otherwise H-covered Si(001)-2×1, reaction CH3* + H* → CH4(g) (recombinative desorption) at neighbouring atoms of two dimers in one row (Si-CH3 and Si-H), 2.36 nm² cell; rev-vdW-DF2//r2SCAN+rVV10 (remark: not checked against measurements; a state with two lone dangling bonds may have a lower, spin-polarized form); reaction energy ΔE_r to the isolated products 2.06 eV; ΔE(ads. products), pre-desorption reaction energy 1.95 eV; E_des of the gaseous product 0.11 eV
Cu2O(100) with 5.6 bridging OH per 100 Å² (model for the native oxide on copper), reaction C5H7O2* + H2O → Hacac + OH* at a full inhibitor layer of acetylacetone (enol) (bound by Hacac + OH* → C5H7O2* + H2O; 2.8 per nm²), 1.43 nm² cell; HSE06-D3(BJ)//r2SCAN+rVV10 (remark: r2SCAN+rVV10 missed its lab check on layers' densities and losses); reaction energy before product desorption, relative to the separated reactants -0.34 eV; overall energy change of reaction from isolated reactants to isolated products 0.42 eV; product desorption energy 0.75 eV
the reaction Si(CH3)2(N(CH3)2)* → Si(CH3)(N(CH3)2)* + CH3* on Mo(110); rev-vdW-DF2 (remark: not checked against measurements); reaction energy with each species adsorbed separately -0.40 eV
a-HfO2 slab with 6.7 surface OH per nm², reaction O-H* + Hf(NEtMe)4 → O-Hf(NEtMe)3* + HNEtMe (Hf(NEtMe)4 = tetrakis(ethylmethylamido)hafnium) at a full inhibitor layer of bis(dimethylamino)dimethylsilane (bound by SiMe2(NMe2)2 + H* → SiC4H12N* + C2H7N; 1.7 per nm²), 1.19 nm² cell; r2SCAN+rVV10 (remark: not checked against measurements; a surface atom is drawn up, over an unknown barrier; one patch of a glass that a learned potential made); reaction energy before product desorption, relative to the separated reactants -0.29 eV; overall energy change of reaction from isolated reactants to isolated products 0.23 eV
the reaction H2O* + O* → 2 OH* on Si-terminated MnP-type RhSi(011) (axes b < a < c); RPBE//rev-vdW-DF2 (remark: not checked against measurements); reaction energy with each species adsorbed separately -2.07 eV
Pt(CH3)2(CO)2* + H* → Pt(CH3)(CO)2* + CH4* on the Si-terminated PtSi(011) surface (b < a < c); r2SCAN+rVV10//rev-vdW-DF2 (remark: this method puts whole depositions too far uphill); reaction energy with each species adsorbed separately -0.22 eV
surface reaction cyclo[CH(SiCl2)CHCHCHCH](ads) → cyclo[CH(SiCl)CHCHCHCH](ads) + Cl(ads) on ScSi(010) with Sc/Si termination (cell with c < a < b); RPBE//rev-vdW-DF2 (remark: not checked against measurements; the program warned about an electronic state); reaction energy with each species adsorbed separately 0.29 eV
surface step NbI2* + H* ⟶ NbI* + HI* on NbSi2(10-12) terminated by Si; rev-vdW-DF2 (remark: this method puts whole depositions too far uphill; the surface itself rearranges); reaction energy with each species adsorbed separately 1.93 eV
HCN* dissociation to CH* + N* at the (110) surface of tungsten; RPBE//rev-vdW-DF2 (remark: not checked against measurements); reaction energy with each species adsorbed separately -0.83 eV
surface reaction SiH3Cl(a) → SiH3(a) + Cl(a) on the Si termination of hexagonal MoSi2(10-11); RPBE//rev-vdW-DF2 (remark: not checked against measurements); reaction energy with each species adsorbed separately -0.57 eV
the reaction Ir(C2H4)2(Cp)* + O* → Ir(cyclo[CCHCHCHCH])(C2H4)2* + OH* on Ir(111); optB88-vdW//rev-vdW-DF2 (remark: this method puts whole depositions too far uphill); reaction energy with each species adsorbed separately -2.27 eV
clean Ru(0001) surface, reaction Ru(EtCp)(dmpd) → C14H19Ru* + H* (by C-H scission; Ru(EtCp)(dmpd) = (2,4-dimethylpentadienyl)(ethylcyclopentadienyl)ruthenium) at a full inhibitor layer of butylphosphonic acid (bound by BuPO3H2 → PC4H10O3* + ½ H2; 5.7 per nm²), less one molecule per cell,, 1.57 nm² cell; r2SCAN+rVV10 (remark: not checked against measurements; a product has no bond to the surface, and might desorb; the reference layer relaxed to a lower form); reaction energy before product desorption, relative to the separated reactants 0.57 eV
the reaction CCHCHCHCC* → CCHCHCHC* + C* on Rh(111); rev-vdW-DF2 (remark: not checked against measurements); reaction energy with each species adsorbed separately -0.44 eV
adsorbate-free MgO(100), etch step F2(g) → F (on 1 Mg and 1 O) + F (on 1 Mg) (F2 breaking its F-F bond), 1.41 nm² cell; HSE06-D3(BJ)//r2SCAN+rVV10 (remark: not checked against measurements); energy change on forming the product from the separated reactants -1.14 eV
bare Pt(111), reaction HfCl4 → HfCl3* + Cl* at a full inhibitor layer of (dimethylamino)trimethylsilane (bound by SiMe3(NMe2) → SiC5H14N* + ½ H2; 1.8 per nm²), less one molecule per cell,, 1.67 nm² cell; optB88-vdW//r2SCAN+rVV10 (remark: not checked against measurements); reaction energy before product desorption, relative to the separated reactants -2.01 eV
reaction Ti(CH3CH(CH3)O)3(NH2)* + H* → Ti(CH3CH(CH3)O)2(NH2)* + CH3CH(CH3)OH* on N/Ti-terminated TiN(100); optB88-vdW//rev-vdW-DF2 (remark: this method puts whole depositions too far uphill); reaction energy with each species adsorbed separately 1.79 eV
reaction Co(iPr-amd)2* → Co(iPr-amd)* + iPr-amd* on Co(0001), iPr-amd: N,N'-diisopropylacetamidinate; r2SCAN+rVV10//rev-vdW-DF2 (remark: this method puts whole depositions too far uphill; may be bound too weakly, as this method favours another spin); reaction energy with each species adsorbed separately -0.61 eV
surface dissociation step CH2CHNH2* + * → CHCHNH2* + H* on Al/Ni-terminated NiAl(110); RPBE//rev-vdW-DF2 (remark: not checked against measurements); reaction energy with each species adsorbed separately 0.25 eV
clean Cu(111) surface, reaction Hf(NO3)4 → HfN4O12* (with its ring open) at a full inhibitor layer of butanethiol (bound by BuSH → C4H9S* + ½ H2; 6.1 per nm²), less one molecule per cell,, 1.48 nm² cell; rev-vdW-DF2//r2SCAN+rVV10 (remark: not checked against measurements; the inhibitors move aside, over an unknown barrier); reaction energy before product desorption, relative to the separated reactants -0.27 eV
elementary step NH3* + F* → NH2* + HF* on Al/Co-terminated CoAl(110); r2SCAN+rVV10//rev-vdW-DF2 (remark: not checked against measurements; the slab's lower magnetic state isn't used); reaction energy with each species adsorbed separately 1.15 eV
SiH2CH3(ads) → SiHCH3(ads) + H(ads) on TiSi(210) (Si termination, b < c < a setting); optB88-vdW//rev-vdW-DF2 (remark: not checked against measurements); reaction energy with each species adsorbed separately 0.15 eV
hydrogen-passivated silicon (110) surface, reaction H* + H* → H2(g) (recombinative desorption) at two bonded surface atoms (Ge-H and Ge-H), 1.25 nm² cell; rev-vdW-DF2//r2SCAN+rVV10 (remark: not checked against measurements; other bonds change too; the surface rearranged as it relaxed); reaction energy ΔE_r to the isolated products 1.16 eV; ΔE(ads. products), pre-desorption reaction energy 1.11 eV; E_des of the gaseous product 0.05 eV
surface dissociation step AlBr2I* + * → AlBrI* + Br* on Al/Sc-terminated Al3Sc(111); rev-vdW-DF2 (remark: this method puts whole depositions too far uphill); reaction energy with each species adsorbed separately -0.08 eV
amorphous silicon oxyfluoride (SiOF) whose F atomic fraction is 7% (represented by Si36F8O68), reaction Si-F + H2O → Si-OH + HF of one molecule with one Si-F bond, at one 1.58 Å bond picked as typical, with the attacked Si bonded to F at 1.58, O at 1.60, O at 1.62 and O at 1.62 Å, and the leaving F to 1 Si; r2SCAN+rVV10 (remark: this method missed its lab check on reaction energies; the glass is a bond-switching model); reaction energy ΔE (from the isolated molecule and bare glass, byproduct released as gas, negative if favorable) 0.33 eV
amorphous SiOCN network in which 11% of the atoms are hydrogen (simulation cell Si40O40N18C10H14), reaction Si-N + HCl → Si-Cl + H-N of one molecule with one Si-N bond, at one 1.75 Å bond picked for a low product, with the attacked Si bonded to 2 O and 2 N, and the leaving N to 3 Si at angles of 125° and 126° to the bond; r2SCAN+rVV10 (remark: this method missed its lab check on reaction energies; the glass is a bond-switching model); E(product) − E(empty glass) − E(free molecule) -1.14 eV
adsorbate-free wurtzite-type ZnO(10-10), etch step HF(g) → F (on 1 Zn) + H (on 1 O) (HF splitting its H-F bond, starting over Zn and O), 1.34 nm² cell; HSE06-D3(BJ)//r2SCAN+rVV10 (remark: not checked against measurements); energy change on forming the product from the separated reactants -1.47 eV
C2H5(ads) → CH3CH(ads) + H(ads) on Si-terminated CoSi2(111); optB88-vdW//rev-vdW-DF2 (remark: not checked against measurements); reaction energy with each species adsorbed separately 0.38 eV
breakup of surface-bound O2 into 2 adsorbed O on RuAl(100) terminated by Al; rev-vdW-DF2 (remark: not checked against measurements); reaction energy with each species adsorbed separately -3.64 eV
the reaction Zr(CH3)(Cp)* → Zr(CH3)* + (Cp)* on Si-terminated ZrSi2(021) (axes c < a < b); rev-vdW-DF2 (remark: this method puts whole depositions too far uphill); reaction energy with each species adsorbed separately 1.24 eV
CH3CHCHC* dissociation to CH2CHCHC* + H* at the (111) surface of nickel; rev-vdW-DF2 (remark: not checked against measurements); reaction energy with each species adsorbed separately -0.34 eV
SiClN(CH3)2* → N(CH3)2* + SiCl* on Si-terminated tetragonal WSi2(112); rev-vdW-DF2 (remark: not checked against measurements); reaction energy with each species adsorbed separately 0.01 eV
surface reaction SiF(ads) + H(ads) → HF(ads) + Si(ads) on Ni-terminated δ-Ni2Si(100) (lattice parameters b < a < c); RPBE//rev-vdW-DF2 (remark: not checked against measurements; the surface itself rearranges); reaction energy with each species adsorbed separately 1.30 eV